With PBEsol on r2SCAN geometries, we obtain for an extra Al atom in amorphous Nb2O5 (charge +3, mean over cells) (remark: not checked against measurements; a learned potential made the glass) a migration energy barrier to a distance of 10 Å, referenced to the lowest site of 1.94 eV.
With r2SCAN, we obtain for amorphous GeO2 with one added Mg atom (q = +2 e, averaged over the simulation cells) (remark: not checked against measurements; a learned potential made the glass) a migration energy barrier to a distance of 10 Å, referenced to the lowest site of 1.43 eV.